Calculated properties

Q: What does HSEsol give for a sheet of In2PbGeI2 (remark: doubtful: this k-mesh is coarse for a metal)?
A: The work function φ is 5.08 eV.

Q: What does DFT-PBEsol give for a 2D form of SnWSe4?
A: The work function φ is 5.22 eV.

Task: estimate the DFT (LDA) result for a 2D form of MoReS4 (uniaxially strained by -0.5% along a shortest lattice vector).
Answer: work function φ 4.75 eV

Task: estimate the optB88-vdW result for a 2D form of TiMoTe4.
Answer: work function φ 4.93 eV

Q: What does PW91 give for a sheet of GeInSbTe4 (remark: doubtful)?
A: The work function φ is 5.12 eV.

Task: estimate the revPBE result for a sheet of ZnIn2S4 (-2.4% biaxial strain in its plane) (remark: doubtful).
Answer: work function φ 3.95 eV

Task: estimate the DFT-PBE result for a 2D form of Fe2AsCl (remark: doubtful).
Answer: work function φ 5.17 eV

Q: What does rSCAN give for a 2D form of indium sesquitelluride?
A: The work function φ is 5.70 eV.

Task: estimate the DFT-PBEsol result for a 2D form of W2SnS5Se (remark: doubtful).
Answer: work function φ 5.53 eV

Task: estimate the DFT-PBE result for a 2D form of ordered NbS1.5Se0.5 (at the lattice parameters of Mo2S3Se) (remark: doubtful).
Answer: work function φ 5.90 eV

Q: What does DFT-PBE give for a 2D form of TaNbMo2Se8?
A: The work function φ is 5.44 eV.

Q: What does DFT-PBEsol give for a 2D form of VAsBr (ε_biax = +2% in plane) (remark: doubtful)?
A: The work function φ is 4.17 eV.